formula, space group, case, theory, remark, result
C40 CrSi2, P6222, "Zn_Si defect, 1 of 18 replaced", r2SCAN, -, ΔE_sub 0.93 eV
orthorhombic Sc4HfN5, Immm, "(010) slab, film 8.9 angstroms in thickness", r2SCAN+SOC, doubtful, workfunction 2.25 eV
monoclinic Sn3Ge2Se10, C2/m, "atomically thin sheet, layer count 2", HSE06+D3(BJ), -, E_vac − E_VBM 6.33 eV
hexagonal Mn5Rh, P-62m, -, SevenNet-0 (machine-learned potential), -, atomic volume 11.7 Å3/atom
monoclinic Sc8AgGa2, C2/m, "(110) slab, film 8.9 angstroms in thickness", HSE06, -, calculated bandgap energy 0.00 eV
monoclinic Cu3AgCd2I8, C2, -, PET-OMat-S (machine-learned potential), -, ΔHf -0.48 eV/atom
pseudo-hollandite TlCr5Se8, -, "neutral Se_Cr defect (site 1 of 3), 28-atom host supercell, chemical potentials taken from the elemental phases", r2SCAN, -, formation enthalpy 3.62 eV
cubic RuCuAl, F-43m, "Fe_Ru defect, 1 of 8 replaced", PBEsol, -, unit-cell parameter a 5.603 Å; average distance from the dopant site to its 4 nearest neighbors 2.327 Å; per-atom volume change ΔV/V0 -0.304 %
hexagonal Ag2CO3, P-6, "Si_C defect (site 1 of 3), 1 of 6 replaced", AM05, doubtful: it includes the strain energy of another functional's geometry, ΔE_sub -1.81 eV
tetragonal La5SnTe4, I4/m, -, r2SCAN, -, density of states within about 0.4 eV of the Fermi energy 0.555 states/eV per atom
spinel ZnGa2O4, Fd-3m, "Be_Zn defect, 1 of 4 replaced", r2SCAN, -, ΔE_sub -1.37 eV
YTlGeBr6, -, "(11-20) slab, ≈14-Å-thick layer with the outermost Br substituted by I, indices in the ordered crystal's lattice basis", HSE06, -, E_vac − E_VBM 6.83 eV
tetragonal NbSn2, I4/mcm, "(101) slab, film 10.8 angstroms in thickness", optPBE-vdW, -, density of states within about 0.2 eV of the Fermi energy 0.691 states/eV per atom
orthorhombic HfB, Cmcm, "(001) slab, film 6.4 angstroms in thickness", optB86b-vdW, -, density of states within about 0.2 eV of the Fermi energy 0.578 states/eV per atom
rhombohedral Y3Ni8Ag, R3m, "Sr_Y defect (next to 12 Ni and 4 Y), 1 of 9 replaced", PBEsol, -, ΔE_sub 1.61 eV
NbW3S7Te, P3m1, -, LDA, -, density of states within about 0.4 eV of the Fermi energy 0.219 states/eV per atom
RuRh8, I4/mmm, "(100) surface, 12.0 Å film", r2SCAN, -, E_surf 2.65 J m-2
Hf2Zr2VS10, C2/m, "Ti substituting for Zr, 1 in 4", ωB97X, -, calculated maximum bandgap in the neighbourhood of the Fermi energy 5.584 eV; calculated HOMO-LUMO energy gap ΔEHL 5.584 eV; M_tot per cell 2 μB; maximum atom-resolved spin moment 1.083 μB
CeOsSi3, I4mm, "(100) surface, 8.3 Å film", r2SCAN+rVV10, -, workfunction 4.29 eV
Lu3In3Te2Se4, P1, -, PBEsol, doubtful: it relaxed to a cell whose proportions differ from the given one's by over 8%, ΔHf -1.08 eV/atom
MgIn5Se8, I-4m2, "neutral C interstitial, 28-atom cell", PBEsol, -, density of states within about 0.4 eV of the Fermi energy 0.127 states/eV per atom
tetragonal Ti2In5, P4/mbm, "Tl_In defect (site 1 of 2), 1 of 20 replaced", LDA, -, density of states within about 0.4 eV of the Fermi energy 0.694 states/eV per atom
trigonal IrCo3Ni2, P3m1, "(11-20) slab, film 3.8 angstroms in thickness", PBEsol+DMFT, -, highest long-lived on-site d-electron moment in the paramagnetic (PM) phase 1.532 μB; max. d-shell μ_inst 1.853 μB; mass enhancement m*/m 3.970
tetragonal Sc3HfCu2, P4/mmm, "(110) slab, film 6.8 angstroms in thickness", HSEsol+SOC, -, workfunction 3.39 eV